At the harmonic transition-state theory on rev-vdW-DF2 level, the reaction SiH3CH3* → SiH2CH3* + H* on Ni/Si-terminated NiSi(111) precovered with 1.3 iPr-amd per nm² (1.54 nm² cell, iPr-amd: N,N'-diisopropylacetamidinate) (remark: this method missed its lab check on clean surfaces' barriers; an adsorbed state may be short-lived; only an estimate, as no saddle converged) shows a decadic logarithm of the forward rate coefficient in s⁻¹ at 200 °C of 9.9, a decadic logarithm of the forward rate coefficient in s⁻¹ at 300 °C of 10.2 and a decadic logarithm of the forward rate coefficient in s⁻¹ at 400 °C of 10.4.
According to r²SCAN, an In atom (bonded to 5 O at 2.06 to 2.30 Å) in amorphous In-Zn oxide (In:Zn = 2:1) (defect-free, quenched sample 7) (remark: such values missed their lab check, which had only other elements; a learned potential made the glass) has a QCC C_Q for In-115 of 214 MHz and an electric field gradient asymmetry parameter of 0.61.
At the G0W0@ωB97X-D3(BJ)//ωB97X-D3(BJ) level, gaseous Sb(SMe)3 (name: tris(methanethiolato)antimony) shows an ionisation energy of occupied level 1, counted from the highest, degenerate levels grouped of 8.6 eV.
According to DD-PBE0 on HSE06 geometries, the (Fe_Ga + Sc_Ga) complex in GaN (charge 0, spin 5/2, about C1 symmetry, nucleus: Ga with 4 N at 1.94 to 1.95 Å, 3.21 Å from the atom with the most spin) (remark: the isotropic part lacks core polarization) has a ⁶⁹Ga isotropic hyperfine coupling of 7.45 MHz and an axial hyperfine coupling constant b of ⁶⁹Ga (with A∥ = a + 2b) of 1.06 MHz.
According to rev-vdW-DF2, subsurface interstitial O under the TiN(100) surface (1.4 O atoms/nm², most stable site up to 2.15 Å deep) (remark: this method missed its lab check on pure metals; a host atom moved far off its site) has an absorption energy (O referenced to gas-phase H2O − H2, negative = exothermic) of 2.69 eV and an energy difference ΔE with respect to O at the surface adsorption site of 3.21 eV.
According to RPBE on rescaled r²SCAN geometries, Mn on one Al site paired with F displaced from the center of a second, vacant Al site in Al in Fm-3m (108-site supercell, pair separation 4.40 Å, lattice-site separation 4.88 Å, 1 common host neighbor, F coordinated by 3 Al) (remark: the same calculation in r2SCAN missed its lab check on indium's pairs in Cu and Ag; may include binding to the vacancy beside F; may not be converged with the k-mesh) has a binding energy (positive for attraction) of 0.018 eV.
According to r²SCAN+rVV10, the reaction HF(g) → F(surface) + 1/2 H2(g) on initially clean HfN(100) after adsorption of 14.7 F atoms per nm² (0.81 nm^2 surface supercell) (remark: not checked against measurements; a rebuilt layer, which a real surface needn't reach; r2SCAN+rVV10's magnetism here may be an artefact) has a mean reaction energy between zero coverage and this coverage of -2.24 eV.
At the r²SCAN on HSE06 geometries level, the (S_O + Ti_Hf) complex in baddeleyite-type HfO2 (charge -2, spin 1, on the O site with 3 Hf at a mean 2.08 Å, about C1 symmetry, nucleus: Hf with 6 O at 2.02 to 2.29 Å and 1 S at 2.51 Å, 3.46 Å from the atom with the most spin) (remark: hardly checked against measurements for such a metal; the isotropic part lacks core polarization) shows a ¹⁷⁷Hf isotropic hyperfine parameter a_iso of 9.75 MHz and a dipolar ¹⁷⁷Hf hyperfine coupling constant T (A∥ = a_iso + 2T) of 0.29 MHz.
At the r²SCAN ΔSCF on r²SCAN+rVV10 geometries level, a C atom (in a molecule with no bond to the surface; bonded to 3 C and Ru; one of 3 alike) of intact adsorbed (2,4-dimethylpentadienyl)(ethylcyclopentadienyl)ruthenium on amorphous Al2O3 with 7.2 OH per nm² (coverage 0.90 per nm²) (remark: not checked against measurements; one small patch, and a learned potential made the glass; the surface is metastable, as it has a lower form) shows a core-level C 1s binding-energy shift (relative to C bonded to 3 C and Ru in gaseous Ru(EtCp)(dmpd), a mean over 3 such atoms) of -0.30 eV, an initial-state part of the C 1s shift (relative to C bonded to 3 C and Ru in gaseous Ru(EtCp)(dmpd), a mean over 3 such atoms) of 0.41 eV and a final-state (screening) part of the C 1s shift (relative to C bonded to 3 C and Ru in gaseous Ru(EtCp)(dmpd), a mean over 3 such atoms) of -0.71 eV.
According to optB88-vdW//rev-vdW-DF2, the reaction Ru(CH2CHCH2)2(cod)* + O* → Ru(CH2CHCH2)(CH2CCH2)(cod)* + OH* on Ru(0001) precovered with 7.5 O per nm² (1.59 nm² cell, cod: 1,5-cyclooctadiene) (remark: the same calculation in rev-vdW-DF2 missed its lab check on clean surfaces' barriers; the clean surface's cell may differ in width) has a ΔΔE_TS (covered − clean, each vs. gas phase) of 0.69 eV.
According to r²SCAN molecular dynamics, one impact of a neutral 5 eV F atom on pristine amorphous InGaZnO4 surface (incident normal to the surface, aimed at a point 0.1 Å from the highest In atom, on a line 1.69 Å from O at the top and 0.10 Å from In 1.2 Å under the top, slab at 0 K, depths below the host's highest atom, with negative values above it) (remark: the total energy wasn't well conserved; one trajectory, not a mean; a learned potential made the glass) has a slab kinetic energy at 1.2 fs of 0.00 eV, a slab kinetic energy at 9.8 fs of 0.01 eV, a slab kinetic energy at 18.1 fs of 0.04 eV, a slab kinetic energy at 26.3 fs of 0.25 eV, a slab kinetic energy at 31.4 fs of 1.11 eV and a slab kinetic energy at 42.1 fs of 2.81 eV.
At the r²SCAN level, the (As_C + C_i) complex in cubic diamond (C) (charge -1, Cs symmetry, local vibrational mode: the 2nd highest of 5 found about its light atoms) (remark: the defect has a further local mode, which wasn't calculated) shows a kinetic energy distribution (KED) fraction for the C atom in the defect of 0.60, a mode KE fraction on C at 1.38 Å from the defect C (maximum over 2 such atoms) of 0.21, an E_kin(atom)/E_kin(mode) for C at 1.38 Å from the defect C (smaller ratio of 2 such atoms) of 0.14, a fraction of the mode's kinetic energy on one C atom 1.33 Å from the defect C atom of 0.04 and an angular deviation from ⟨111⟩ of the motion of the carbon atom in the defect of 8 deg.
At the r²SCAN+rVV10 level, the reaction SnCl3* → SnCl2* + Cl* (decomposition of an adsorbed fragment; the group's Cl moves to a surface Si atom that is three or more bonds from its site, and its Sn atom bonds to a surface Si atom that is three or more bonds from its site) at neighbouring atoms of two dimers in one row (Si-SnCl3 and Si-Cl) on otherwise clean Si(001) 2×1 (slab area 2.36 nm² per cell) (remark: the surface rearranged as it relaxed; so low a frequency is only rough) shows a lower bound on the magnitude of the TS imaginary frequency of 33 cm⁻¹.
According to DD-RSH-CAM, interstitial Ag in wurtzite BeO in P63mc (remark: this charge state isn't settled) has a distance between Ag and its nearest neighbor O in the -3 charge state of 2.07 Å, a distance between Ag and its nearest neighbor O in the -4 charge state of 2.03 Å and a distance between Ag and its nearest neighbor O in the -5 charge state of 2.04 Å.
According to r²SCAN+rVV10, Ni_3 on clean TaC(100) (lowest-energy structure lying parallel to the surface) has a r_min(Ni-Ni) within the cluster of 2.35 Å, a shortest adsorbate–C(surface) distance of 1.80 Å, a sum of the Bader charges of the cluster atoms of -0.42 e, a cluster-projected net spin moment, Hirshfeld scheme of 0.0 Bohr magnetons and an E_adh (vs. isolated cluster at its as-adsorbed geometry, positive if bound) of 8.39 eV.
At the harmonic transition-state theory on r²SCAN+rVV10//rev-vdW-DF2 level, the elementary step SiH2I2* → SiH2I* + I* on RuSi(110) (CsCl structure, Ru/Si termination) precovered with 12.3 O nm⁻² (cell cross-section 0.97 nm^2) (remark: the same calculation in rev-vdW-DF2 missed its lab check on clean surfaces' barriers; the layer has a lower arrangement that the search missed; the surface itself rearranges; counts from the reactant's rearranged layer; the search may have missed a lower arrangement of the layer; may include a further rebuilding of the surface) shows a log10 γ (reaction probability per gas-phase collision with the surface, no blocking by the layer, 300 °C) of -11.0.